oxygen vacancy near the a-Al₂O₃/a-InGaZn₄O₇ interface, 6.7 Å into the amorphous InGaZn4O7 from interface 2, at a site bonded to 1 Ga + 1 In + 1 Zn; DFT-r2SCAN (remark: one site in one model; shallow levels aren't counted; a lower structure may be missing); stable charge with the Fermi level at the VBM of amorphous InGaZn4O7: 2 e; stable charge with the Fermi level at the CBM of amorphous InGaZn4O7: 0.00 e